adsorbed Ge monomer on clean θ-TaN(0001) (Ta-terminated) by r2SCAN+rVV10 (remark: this method missed its lab check on barriers; the program warned about an electronic state; the slab's magnetism may be an artefact) -> hopping diffusion barrier in the easiest direction 0.296 eV
clean Cu(111) surface, HfCl4 adsorbed on a full inhibitor layer of butylphosphonic acid (bound by BuPO3H2 → PC4H10O3* + ½ H2; 5.4 per nm²), in-plane cell area 1.48 nm², pressure of the gas 10 Pa by transition-state theory on optB88-vdW//r2SCAN+rVV10 (remark: not checked against measurements; with estimated vibrations) -> log10 of the equilibrium fractional coverage by the intact molecule, ignoring reactions (250 °C) -9.3